YNbO₄ [P4/nbm] | RPBE (remark: doubtful: it includes the strain energy of another functional's geometry) | ΔE_f -2.99 eV/atom